SrSnF6 [Fm-3m], aluminum-on-tin substitution, in the growth that favours it most / r²SCAN with HSE06 band edges (remark: further charges may be stable) / formation energy at the VBM for charge state 0 0.93 eV
rhombohedral InSe(0001) with a Ge4As2Te7(0001) overlayer / r²SCAN+rVV10 with HSE06 band edges / Ev(film) - Ev(substrate) 1.23 eV / Ec(film) - Ec(substrate) 0.23 eV
NaVF4 [P21/c] / r²SCAN + SOC / anisotropy constant K 0.013 MJ/m³ / MAE 0.0063 meV per magnetic atom
InHfIrO6 [P42nm] / r2SCAN / hafnium electric field gradient (Vzz) 18.9 ×10²¹ V/m² / hafnium electric field gradient (EFG) asymmetry parameter 0.19
Ba3WO6 [P-1], p-type conduction / HSE06 + SOC / maximum power factor divided by relaxation time at 600 K 12 ×10¹⁰ W/(m K² s) / maximum power factor divided by relaxation time at 900 K 13 ×10¹⁰ W/(m K² s)
Sr2Ir2Zn [Immm], 193Ir Mössbauer spectrum / r2SCAN / iridium quadrupole splitting Δ -3.16 mm/s / iridium electric field gradient (Vzz) -18.7 ×10²¹ V/m² / iridium electric field gradient (EFG) asymmetry parameter 0.77
IrSbS [Pbca], fluorine-on-sulfur substitution / HSE06 (remark: further charges may be stable) / (+1/0) donor level above the valence band 1.26 eV / (+1/0) donor level below the conduction band 0.82 eV / (0/-1) acceptor level above the valence band 1.57 eV / (0/-1) acceptor level below the conduction band 0.51 eV
TiCoIn5 [P4/mmm] / r²SCAN + SOC / anisotropy constant K 0.15 MJ/m³ / MAE 0.065 meV per magnetic atom
Zr4PtZn3 [Pmm2] / r2SCAN / platinum electric field gradient (Vzz) 26.8 ×10²¹ V/m² / platinum electric field gradient (EFG) asymmetry parameter 0.16
C2H6N4O4PRb [Fdd2] / r²SCAN+rVV10 / root-mean-square displacement of rubidium atoms along a at 298 K 0.130 Å / Rb rms displacement from equilibrium along b, ⟨u_b²⟩^(1/2), at 298 K 0.147 Å / root mean square atomic displacement (Rb, ∥ c, 298 K) 0.137 Å / root-mean-square displacement of carbon atoms along a at 298 K 0.114 Å / C rms displacement from equilibrium along b, ⟨u_b²⟩^(1/2), at 298 K 0.107 Å / root mean square atomic displacement (C, ∥ c, 298 K) 0.124 Å
TaN on BeTe(110) / r2SCAN / specific interface energy γi 0.86 J m⁻²
Ta2Mn3Al [P63/mmc] / r²SCAN + SOC / anisotropy constant K 3.21 MJ/m³ / MAE 0.58 meV per magnetic atom
TaW [Imma] / r2SCAN / lowest-energy plasmon 21.66 eV / hyperbolic bandwidth 0.00 eV
La6IO12 [R-3] / r2SCAN / O 2p orbital occupancy per atom 4.8 / barycentre of the filled part of the O 2p band referenced to the valence band edge Ev -2.99 eV
Sr2Pt2Al [C2/c] / r2SCAN / platinum electric field gradient (Vzz) 29.9 ×10²¹ V/m² / platinum electric field gradient (EFG) asymmetry parameter 0.96
Ti5Au [Cmmm], 197Au Mössbauer effect / r2SCAN / gold quadrupole splitting Δ 0.78 mm/s / gold electric field gradient (Vzz) 6.78 ×10²¹ V/m² / gold electric field gradient (EFG) asymmetry parameter 0.70